At the r2SCAN+rVV10 level, SnBiS (C2/m) shows a mean atomic volume of 30.1 A^3/atom. At the TASK level, Co2PtNi3 (P3m1) ((0001) biaxial strain, ε∥ = -3.6%, ε⊥ = 0) shows a theoretical bandgap of 0.00 eV. According to SCAN0, H2ZnF4 (C2/m) has a theoretical smallest direct gap of 8.134 eV. According to rSCAN, Cu2GaScO4 (P-3m1) (fixed Cu2GaAlO4 cell) has a theoretical smallest direct gap of 2.203 eV.